First-principles data

interface of PbHfO3 with BaZrO3 grown on PbZrO3(001) by a dielectric-dependent hybrid+SOC (remark: this method failed a lab check: barrier for electrons) -> electron barrier from PbHfO3 into BaZrO3 0.917 eV
InAs(110) (F-43m)/Te2O5(001) (P2_1) stack by r²SCAN+rVV10 -> ideal work of separation 0.87 J m-2, minimum interfacial distance 1.90 angstrom, dipole potential step across the interface -0.61 eV
amorphous CaMgO2 on GaN by r²SCAN with hybrid band edges (remark: a learned potential made the glass; this method failed a lab check: barrier for electrons) -> electron injection barrier 0.585 eV
Ir(001)–BN(110) (zinc blende type) interface by r²SCAN+rVV10 (remark: this method failed its lab check) -> ideal work of separation 2.55 J m-2, W_adh (upper limit 2 × metal surface energy) 2.55 J m-2, equilibrium wetting angle θ_eq 106 °
interface of ZnxCd1−xTe (x = 0.125) with MgTe grown on CdTe(001) by HSE06+SOC -> electron barrier from Zn0.125Cd0.875Te into MgTe 0.955 eV, hole barrier from Zn0.125Cd0.875Te into MgTe 0.710 eV, calculated band gap E_g of Zn0.125Cd0.875Te 1.270 eV, calculated band gap E_g of MgTe 2.935 eV
RuB2 in contact with GaAs(100) by r2SCAN -> interface energy per unit area 1.75 J m-2
BAs(110) (F-43m)/CuRhO2(10-14) (R-3m) stack by r²SCAN+rVV10 -> minimum interfacial distance 1.39 angstrom
amorphous AlO1.29N0.14 on 4H-SiC by r²SCAN with hybrid band edges (remark: a learned potential made the glass) -> hole injection barrier 2.382 eV
Cu(111) (Fm-3m)/GeS(100) (Pnma) interface by r²SCAN+rVV10 with HSE06 band edges (remark: this method failed a lab check: a barrier's change between two metals on one substrate) -> Φ_Bn 0.80 eV, Φ_Bp 0.88 eV
Zr6FeAl2 in contact with AlGaN2(000-1) by r2SCAN -> interface energy per unit area 0.06 J m-2
CaPtO3(010) (Cmcm) with a SiO2(100) (I-42d) overlayer by r²SCAN+rVV10 with HSE06 band edges -> hole barrier from SiO2 into CaPtO3 -0.82 eV, electron barrier from CaPtO3 into SiO2 3.90 eV
MoO2(10-1) (P2_1/c)/Y3Ge4(001) (Cmcm) stack by r²SCAN+rVV10 -> ideal work of separation 2.21 J m-2, minimum interfacial distance 1.98 angstrom, contact potential difference Φ(MoO2) − Φ(Y3Ge4) 1.82 eV
Y3TaO7(110) (C222_1) with a GeSb2Te4(0001) (R-3m) overlayer by r²SCAN+rVV10 with HSE06 band edges -> hole barrier from GeSb2Te4 into Y3TaO7 2.94 eV
P21/c Pb2O3(100) on P-4m2 CdZnTe2(100) [zincblende (110)] by r²SCAN+rVV10 with HSE06 band edges -> hole barrier from Pb2O3 into CdZnTe2 -1.89 eV, electron barrier from CdZnTe2 into Pb2O3 -1.43 eV
ZrNi3(10-10) (P6_3/mmc)/BaZrO3(100) (Pm-3m) stack by r²SCAN+rVV10 (remark: this method failed a lab check: work of separation) -> ideal work of separation 2.23 J m-2
amorphous HfO2 on InGaSb2 by r²SCAN with hybrid band edges (remark: a learned potential made the glass; this method failed its lab check) -> electron injection barrier 2.928 eV, hole injection barrier 3.184 eV